Calculated properties

r2SCAN+rVV10 run on freestanding (001)-oriented monoclinic HfO2 (P21/c) thin film with a thickness of 6 cation layers, with 2 × (O replaced by 2 F) on each face per 26 Å² cell (remark: not checked against measurements) finished: interlayer relaxation between cation layers 1 and 2 relative to the bulk (numbered from the surface, averaged over both faces) = 1.5 %, interlayer relaxation between cation layers 2 and 3 relative to the bulk (numbered from the surface, averaged over both faces) = 0.0 %, interlayer relaxation between cation layers 3 and 4 relative to the bulk (numbered from the surface, averaged over both faces) = 0.0 %
r2SCAN+rVV10 run on freestanding (110)-oriented monoclinic ZrO2 (P21/c) thin film with a thickness of 8 cation layers, at +3% biaxial strain, bare (remark: this method missed its lab check) finished: interlayer relaxation between cation layers 1 and 2 relative to the bulk (numbered from the surface, averaged over both faces) = -19.2 %, interlayer relaxation between cation layers 2 and 3 relative to the bulk (numbered from the surface, averaged over both faces) = 8.6 %, interlayer relaxation between cation layers 3 and 4 relative to the bulk (numbered from the surface, averaged over both faces) = -6.8 %, interlayer relaxation between cation layers 4 and 5 relative to the bulk (numbered from the surface, averaged over both faces) = 3.8 %
r2SCAN+rVV10 run on a free-standing (-111) film of 8 cation layers cut from monoclinic (P21/c) Hf0.5Zr0.5O2, Hf and Zr in alternate planes, with 4 × (O replaced by 2 F) on each face per 44 Å² cell (remark: not checked against measurements) finished: cation interlayer relaxation Δd_1,2 vs. bulk (counted from the higher-E_vac surface) = 3.9 %, cation interlayer relaxation Δd_2,3 vs. bulk (counted from the higher-E_vac surface) = -0.1 %, cation interlayer relaxation Δd_3,4 vs. bulk (counted from the higher-E_vac surface) = 0.1 %, cation interlayer relaxation Δd_4,5 vs. bulk (counted from the higher-E_vac surface) = 0.0 %, cation interlayer relaxation Δd_5,6 vs. bulk (counted from the higher-E_vac surface) = 0.1 %, cation interlayer relaxation Δd_6,7 vs. bulk (counted from the higher-E_vac surface) = 0.1 %
r2SCAN+rVV10 run on unsupported 6-cation-layer slab model of the brookite TiO2 (100) surface, indexed on a 9.2 × 5.4 × 5.1 Å cell, with 3 H2O taken up on each face per 28 Å² cell (remark: not checked against measurements) finished: interlayer relaxation between cation layers 1 and 2 relative to the bulk (numbered from the surface, averaged over both faces) = -1.6 %, interlayer relaxation between cation layers 2 and 3 relative to the bulk (numbered from the surface, averaged over both faces) = -0.2 %, interlayer relaxation between cation layers 3 and 4 relative to the bulk (numbered from the surface, averaged over both faces) = -0.5 %